Computed values

compound	symmetry	method	remark	mixing enthalpy with respect to Pm Ge3Si3N8 and Pm C3Si3N8 [meV/atom]
Ge2CSi3N8	Pm	PBE+D2	doubtful: it includes the strain energy of another functional's geometry	-6.526
GeC2Si3N8	Pm	r2SCAN meta-GGA	doubtful: the cell and its end members may not have kept one structure	-34.73